* GaP in F-43m, Si on P's site at the Ga core of the Lomer edge dislocation, Burgers vector 1/2⟨110⟩, line along ⟨110⟩, glide plane (001), core structure: 5/7 ring, one defect per 15.4 Å of line: DFT-r2SCAN (remark: this method missed its lab check in Si; includes the potential of a charged line, which depends on the cell; the crystal between the cell's cores is strongly sheared) binding energy to the dislocation (positive if they attract, Fermi level 0.34 eV above the valence band) 0.66 eV, binding energy to the dislocation (positive if they attract, Fermi level 1.14 eV above the valence band) 0.52 eV
* silicon in Fd-3m, Al substituting for Si at the 90° Shockley partial, Burgers vector 1/6⟨112⟩, line along ⟨110⟩, glide plane (111), core structure: glide set, with the single-period reconstruction, one defect per 15.4 Å of line: DFT-r2SCAN (remark: this method missed its lab check) binding energy to the dislocation (positive if they attract, charge -1) 0.47 eV
* gallium arsenide in F-43m, gold on the gallium sublattice at the Ga-core 30° Shockley partial dislocation, Burgers vector 1/6⟨112⟩, line along ⟨110⟩, glide plane (111), core structure: glide set, with its core atoms paired along the line, one defect per 16.0 Å of line: DFT-r2SCAN (remark: this method missed its lab check in Si) binding energy to the dislocation (positive if they attract, Fermi level 0.18 eV above the valence band) 1.38 eV, binding energy to the dislocation (positive if they attract, Fermi level 0.88 eV above the valence band) 0.34 eV
* SiC in F-43m, Cr on Si's site at the C core of the Lomer edge dislocation, Burgers vector 1/2⟨110⟩, line along ⟨110⟩, glide plane (001), core structure: 5/7 ring, one defect per 12.3 Å of line: HSE06 on r2SCAN geometries (remark: the same calculation in r2SCAN missed its lab check in Si; the crystal between the cell's cores is strongly sheared) binding energy to the dislocation (positive if they attract, Fermi level 0.34 eV above the valence band) 0.70 eV, binding energy to the dislocation (positive if they attract, Fermi level 2.18 eV above the valence band) 1.53 eV
* aluminum arsenide in F-43m, manganese on the aluminum sublattice at the As-core 30° Shockley partial dislocation, Burgers vector 1/6⟨112⟩, line along ⟨110⟩, glide plane (111), core structure: glide set, with its core atoms paired along the line, one defect per 16.1 Å of line: DFT-r2SCAN (remark: this method missed its lab check in Si; includes the potential of a charged line, which depends on the cell) binding energy to the dislocation (positive if they attract, Fermi level 0.69 eV above the valence band) 0.54 eV, binding energy to the dislocation (positive if they attract, Fermi level 1.05 eV above the valence band) 0.54 eV
* InP in F-43m, In vacancy at the In core of the 30° Shockley partial, Burgers vector 1/6⟨112⟩, line along ⟨110⟩, glide plane (111), core structure: glide set, with its core atoms paired along the line, one defect per 16.7 Å of line: dielectric-dependent r2SCAN hybrid on r2SCAN geometries (remark: the same calculation in r2SCAN missed its lab check in Si; the core shifts or is rebuilt, so it depends on the defects' spacing; includes the potential of a charged line, which depends on the cell; a neighbour fills the vacancy at the core or in the bulk) binding energy to the dislocation (positive if they attract, charge +1) 2.03 eV
* boron arsenide in F-43m, oxygen on the arsenic sublattice at the B-core 30° Shockley partial dislocation, Burgers vector 1/6⟨112⟩, line along ⟨110⟩, glide plane (111), core structure: glide set, with its core atoms paired along the line, one defect per 13.5 Å of line: dielectric-dependent r2SCAN hybrid on r2SCAN geometries (remark: the same calculation in r2SCAN missed its lab check in Si; an electronic state is unsure) binding energy to the dislocation (positive if they attract, charge 0) 1.62 eV
* germanium in Fd-3m, sulfur on the germanium site at the undissociated screw dislocation, Burgers vector 1/2⟨110⟩, line along ⟨110⟩, core structure: glide set, reconstructed with a double period, one defect per 16.1 Å of line: DFT-r2SCAN (remark: this method missed its lab check in Si; the clean core has a lower form, which was corrected for) binding energy to the dislocation (positive if they attract, charge 0) 1.69 eV
* Pt in Fm-3m, V on Pt's site at the 1/2⟨110⟩ 60° dislocation, Burgers vector 1/2⟨110⟩, line along ⟨110⟩, glide plane (111), one defect per 8.3 Å of line: DFT-PBEsol (remark: the same calculation in r2SCAN missed its lab check in other metals; only the best place tried, as it's hardly bound or is repelled) binding energy to the dislocation (positive if they attract) 0.01 eV
* C in Fd-3m, O on C's site at the perfect 60° dislocation, Burgers vector 1/2⟨110⟩, line along ⟨110⟩, glide plane (111), core structure: glide set, with a 5/7 ring and its core atoms paired along the line, one defect per 10.1 Å of line: DFT-r2SCAN (remark: this method missed its lab check in Si) binding energy to the dislocation (positive if they attract, charge 0) 4.56 eV, binding energy to the dislocation (positive if they attract, charge +1) 4.05 eV, binding energy to the dislocation (positive if they attract, charge -1) 5.33 eV
* gallium nitride in P6_3mc, substitutional Zn on the Ga site at a mixed-type threading dislocation with b = a + c, 1/3⟨11-23⟩ dislocation on (1-100), line parallel to [0001], energetically preferred core among those found, defect–defect distance along the line 10.4 Å: HSE06 on r2SCAN geometries (remark: the same calculation in r2SCAN missed its lab check in Si; may not be converged with the cell's size) binding energy to the dislocation (positive if they attract, charge -1) 0.78 eV, binding energy to the dislocation (positive if they attract, charge +1) 3.13 eV, binding energy to the dislocation (positive if they attract, charge 0) 1.84 eV
* aluminum nitride in P6_3mc, Sn_Al at a c-type screw threading dislocation, b = [0001], u = [0001], lowest-energy core of those found, linear defect density 1/(10.0 Å): HSE06 on r2SCAN geometries (remark: the same calculation in r2SCAN missed its lab check in Si) binding energy to the dislocation (positive if they attract, charge +1) 1.49 eV, binding energy to the dislocation (positive if they attract, charge -1) 4.59 eV
* Ta in Im-3m, Os on Ta's site at the 1/2⟨111⟩ edge dislocation, Burgers vector 1/2⟨111⟩, line along ⟨112⟩, glide plane (110), one defect per 8.0 Å of line: RPBE on PBEsol geometries (remark: the same calculation in r2SCAN missed its lab check) binding energy to the dislocation (positive if they attract) 0.14 eV
* gallium antimonide in F-43m, carbon on the antimony sublattice at the Ga-core 30° Shockley partial dislocation, Burgers vector 1/6⟨112⟩, line along ⟨110⟩, glide plane (111), core structure: glide set, with its core atoms paired along the line, one defect per 17.3 Å of line: HSE06 on r2SCAN geometries (remark: the same calculation in r2SCAN missed its lab check in Si; includes the potential of a charged line, which depends on the cell; an electronic state is unsure) binding energy to the dislocation (positive if they attract, charge -1) 0.30 eV
* ZnS in F-43m, interstitial Ag at the Zn core of the 30° Shockley partial, Burgers vector 1/6⟨112⟩, line along ⟨110⟩, glide plane (111), core structure: glide set, unreconstructed, one defect per 15.2 Å of line: HSE06 on r2SCAN geometries (remark: the same calculation in r2SCAN missed its lab check in Si; includes the potential of a charged line, which depends on the cell) binding energy to the dislocation (positive if they attract, Fermi level 1.05 eV above the valence band) 0.18 eV, binding energy to the dislocation (positive if they attract, Fermi level 2.42 eV above the valence band) 1.38 eV
* silver in Fm-3m, B_i at the pure edge dislocation, b = (1/2)⟨110⟩,, 1/2⟨110⟩(111) slip system, dislocation line along ⟨112⟩, one defect every 9.9 Å along the dislocation: r2SCAN on PBEsol geometries (remark: this method missed its lab check) binding energy to the dislocation (positive if they attract) 0.29 eV